r2SCAN+rVV10 gives monoclinic Ag(NO3)2 (argentic nitrate) (C2/c, monoclinic) a magnetic moment of 0.00 μ_B/atom.